Simulation summary

Q: What does BEEF-vdW give for the Mg2Pd3Sn3 (11-20) surface (space group P6_3/mcm) (7.9 Å slab) (remark: doubtful: it includes the strain energy of another functional's geometry)?
A: The surface energy per unit area is 0.94 J/m^2.

Q: What does HSE06 give for the La3Pt4Ge2 (010) surface (space group C2/m) (6.5 Å slab) (remark: doubtful: it includes the strain energy of another functional's geometry)?
A: The surface energy per unit area is 1.23 J/m^2.

Task: estimate the r²SCAN+rVV10 result for the Sc5ZrRh6 (010) surface (space group Cmmm) (13.5 Å slab).
Answer: surface energy per unit area 1.92 J/m^2

Q: What does PBEsol+D3 give for the In4GaP4As (100) surface (space group I-4m2) (4.1 Å slab) (remark: doubtful: it includes the strain energy of another functional's geometry)?
A: The surface energy per unit area is 0.71 J/m^2.

Q: What does LDA give for the RbK3Na2As2 (11-20) surface (space group P3m1) (8.0 Å slab) (remark: doubtful: it includes the strain energy of another functional's geometry)?
A: The surface energy per unit area is 0.38 J/m^2.

Task: estimate the LDA result for the Hf2ZrC2N (11-20) surface (space group P3m1) (4.9 Å slab) (remark: doubtful: it includes the strain energy of another functional's geometry).
Answer: surface energy per unit area 4.01 J/m^2

Q: What does HSE06 give for the Ta3Nb8 (001) surface (space group C2/m) (12.4 Å slab) (remark: doubtful: it includes the strain energy of another functional's geometry)?
A: The surface energy per unit area is 2.69 J/m^2.

Task: estimate the EAM (force field) result for the Fe2Pt4Pd3 (001) surface (space group C2/m) (15.4 Å slab).
Answer: surface energy per unit area 2.19 J/m^2